DFT results

Q: What does rSCAN give for CSi₃ [P-6m2] (+1.5% biaxial strain in the (0001) plane)?
A: The density of states within about 0.2 eV of the Fermi energy is 0.112 states/eV per atom.

Task: estimate the WC result for CuPd₂Mg₆ [P-3m1].
Answer: density of states within about 0.2 eV of the Fermi energy 0.364 states/eV per atom